Calculated properties

Si7C (No. 215) was studied in RPBE, where its density of states within about 0.4 eV of the Fermi level equals 0.066 states/eV per atom. A Sn_{Al} center (next to 3 Al, 3 Cu, 3 Ni and 1 Pt) in PtNiCuAl3 (No. 160) (site fraction 1/12) was studied in r2SCAN meta-GGA, where its lattice constant a equals 4.058 Å, its lattice constant c equals 20.28 Å, its mean distance from the doped site to its 10 nearest neighbours equals 2.760 Å and its change in volume per atom equals 1.838 %.